Simulation summary

Calculations on La2MgRhO6 in P21/c, no. 14 with r2SCAN yield an E_form of -2.8 eV/atom.

With HSEsol, we obtain for CaGe2Cl4 in P-3m1, no. 164 an E_form of -1.4 eV/atom.

Calculations on SrCuSF in P4/nmm, no. 129 with r²SCAN+rVV10 yield an E_form of -2.3 eV/atom.

With r²SCAN+rVV10, we obtain for K5Ti3O8 in P-1 an E_form of -2.6 eV/atom.

With rev-vdW-DF2, we obtain for KAs4O6Br in P6/mmm, no. 191 an E_form of -1.4 eV/atom.

Calculations on RbCr2OSe2 in P4/mmm, no. 123 with r²SCAN+rVV10 yield an E_form of -1.4 eV/atom.

Calculations on Rb2KCrO4 in C2/m, no. 12 with r²SCAN+U yield an E_form of -2.0 eV/atom.

With r²SCAN+U, we obtain for Fe2O(PO4) in P4122, no. 91 an E_form of -2.1 eV/atom.

With r²SCAN+rVV10, we obtain for Ba6PtTe8 in Fm-3m, no. 225 an E_form of -1.6 eV/atom.

Calculations on Cu3MnTe4 in P-43m, no. 215 with r2SCAN yield an E_form of -0.2 eV/atom.

Calculations on ScNiAl2 in Pnma, no. 62 with PBE yield an E_form of -0.6 eV/atom.

With r2SCAN, we obtain for YReB4 in Pbam, no. 55 an E_form of -0.6 eV/atom.